DFT results

Crystal  Symmetry  System  Method  Result
B33 ZrNi  #63  (111) facet, without spin polarization  r²SCAN  WF 3.9 eV
ScGe<sub>2</sub>  #65  -  r²SCAN  density 5.54 g/cc; decomposition energy (negative if stable) 151 meV atom⁻¹; energy of cohesion 4.37 eV/atom; DOS at E<sub>F</sub> 0.37 per eV per atom